Simulation summary

| formula | symmetry | case | functional | remark | result | observed |
|---|---|---|---|---|---|---|
| Li₂Pd₃O₇ | P-1 | - | r²SCAN | - | magnetization M 0.0 μB per atom | - |
| CsTmCdTe₃ | Cmcm | - | HSE06 | 4f levels left out | calculated minimum direct band gap 2.31 eV | band gap 2.01 eV (orthorhombic) |
| Cs₂NaAcI₆ | C2/m | - | r²SCAN+rVV10 | - | theoretical density 4.45 g/cm³; decomposition energy (negative if stable) 63 meV/atom; E_coh per atom 3.24 eV atom⁻¹ | - |
| CaFeO3 | P21/m | double counting: following, kelvin: 600 | PBEsol+DMFT at 600 K | - | magnetic-ion contribution to the states at the poorer edge of that gap 42 % | - |
| Rb₂CuAuSe₂ | P2/m | - | r²SCAN | - | magnetization M 0.0 μB per atom | - |
| Mn₃SnH | Pm-3m | - | r²SCAN | - | ΔEf -0.1 eV atom⁻¹ | - |
| NbRhB | Pnma | - | r²SCAN | - | V/N 12 Å³/atom | - |
| delafossite AgCrO₂ | - | - | r²SCAN+U+rVV10 | - | theoretical density 6.74 g/cm³; decomposition energy (negative if stable) -80 meV/atom | density 6.63 g/cm³ (delafossite type) |
| Cs₂Si₂S₅ | I-42m | - | HSEsol | - | calculated minimum direct band gap 3.79 eV; theoretical density 2.90 g/cm³; decomposition energy (negative if stable) 28 meV/atom | - |
| Mn₃Fe | P-3m1 | - | PBE | - | magnetization M 0.0 μB per atom | - |
| HfAs | Fm-3m | - | r²SCAN | - | compression modulus 134 GPa | - |
| MgMnS₂ | Pbcn | element: Mn | r²SCAN+U+V (U and V by linear response) | - | largest atomic magnetic moment from r²SCAN+U+V 4.51 μ_B | - |
| NiRuGa₂ | Fm-3m | - | PBE | - | V/N 13 Å³/atom | - |
| K₂NaVO₄ | Ccc2 | - | HSE06 | - | calculated electronic band gap 5.4 eV | - |
| (C₂N₂SCl₂)₂(Cl₂) | P-1 | - | r²SCAN+D4 | - | ΔEf 0.0 eV atom⁻¹ | - |
| Ba₂ZrO₃F₂ | P4/nmm | - | r²SCAN | - | theoretical density 5.77 g/cm³; decomposition energy (negative if stable) 93 meV/atom; E_coh per atom 6.23 eV atom⁻¹ | - |
| BaOs4Sb12 | Im-3 | element: Ba | PBEsol, harmonic | - | PBEsol frequency of the lowest zone-center optical mode (imaginary given as negative) 64 cm-1; ω_max(Γ) (PBEsol, no NAC) 202 cm-1; PBEsol frequency of the softest cell-doubling mode (negative values denote imaginary modes) 47 cm-1; largest imaginary phonon frequency from PBEsol (shown as negative, 0 if none) 0 cm-1; PBEsol highest phonon frequency ω_max 214 cm-1; PBEsol mean phonon frequency ⟨ω⟩ 131 cm-1 | - |
| KIr₂Ge₂ | I4/mmm | - | r²SCAN | - | theoretical density 9.57 g/cm³; E_coh per atom 4.93 eV atom⁻¹; total density of states (TDOS) at EF 0.40 per eV per atom | - |
| Li₂MgMn₃O₈ | R-3m | - | r²SCAN+U | - | calculated electronic band gap 2.4 eV | - |
| vacancy-ordered double perovskite Rb₂SnBr₆ | - | - | HSEsol | - | magnetization M 0.0 μB per atom | - |
| SO₂ | Aea2 | - | rev-vdW-DF2 | - | theoretical density 1.99 g/cm³; decomposition energy (negative if stable) -88 meV/atom | SO2 (phase not stated): density 1.928 g/cm³ (82 K) |
| MgAl₂S₄ | P-42c | - | r²SCAN | - | ΔEf -1.3 eV atom⁻¹ | - |
| Cr₄Sb₃AsO₁₆ | Pmm2 | - | r²SCAN+U | - | V/N 11 Å³/atom | - |
| Cs₂NiPdF₆ | R3m | - | r²SCAN+U | - | magnetization M 0.2 μB per atom | - |